Simulation summary

r2SCAN+rVV10 with HSE06 band edges run on rhombohedral CaCO₃ (0001)/cubic Si (111) junction finished: conduction offset (film less substrate) = 3.47 eV
r2SCAN+rVV10 with HSE06 band edges run on 4H SiC (11-20)/trigonal SiO₂ (10-10) junction finished: conduction offset (film less substrate) = -1.92 eV
r2SCAN+rVV10 with HSE06 band edges run on orthorhombic Ag₅SbS₄ (110)/cubic C (111) junction, coincidence cell 2 finished: conduction offset (film less substrate) = -2.87 eV
r2SCAN+rVV10 with HSE06 band edges run on cubic C (111)/rhombohedral CuGaO₂ (01-12) junction finished: conduction offset (film less substrate) = 3.08 eV
r2SCAN+rVV10 with HSE06 band edges run on pyrite-type PtAs₂ (100)/orthorhombic Ba₃P₄ (110) junction finished: conduction offset (film less substrate) = 0.0531 eV
r2SCAN+rVV10 with HSE06 band edges run on rhombohedral CuRhO₂ (11-20)/cubic C (111) junction, coincidence cell 2 finished: conduction offset (film less substrate) = -2.55 eV